Simulation summary

At the DFT-HSE06 level, the complex formed by vanadium substituting for Si and a native C interstitial in 4H-SiC [P6_3mc, #186] (4H polytype, charge 0, spin 1/2, on the quasi-cubic site of Si, about Cs symmetry, nucleus: C with 1 C at 1.34 Å, 1 Si at 1.75 Å and 1 V at 1.87 Å, part of the defect, 1.87 Å from the atom with the most spin) shows an isotropic ¹³C hyperfine coupling constant of -6.13 MHz, a dipolar part of the ¹³C hyperfine interaction, (A∥ − A_iso)/2 of 7.95 MHz, a spin density integrated over the atom's Voronoi cell of 0.086 electrons and an atomic p spin population ρp (PAW sphere) of 0.033 electrons.
According to r²SCAN on HSE06 geometries, Hf on C's site in C [Fd-3m] (charge -1, spin 1/2, about D2d symmetry, nucleus: C with 4 C at 1.51 to 1.54 Å, 5.07 Å from the atom with the most spin, mean of 8 alike) (remark: in a test radical the isotropic part was over 25% off the all-electron value) has an isotropic ¹³C hyperfine coupling constant of 8.45 MHz and a dipolar part of the ¹³C hyperfine interaction, (A∥ − A_iso)/2 of -0.07 MHz.